Computed values

- Zn3SSe2 in P3m1, +1% uniaxial strain along [1-100]: PET-OMat-S+D3(BJ) (machine-learned potential) energy relative to the unstrained cell 0.568 meV/atom, uniaxial stress, positive in tension 0.831 GPa
- yuanjiangite (AuSn), under uniaxial strain of -2% in the [11-20] direction: DFT (PBEsol) density of states within about 0.2 eV of the Fermi level 0.322 states/eV per atom, mean Fermi velocity 11.36 10⁵ m/s, uniaxial stress, positive in tension -0.570 GPa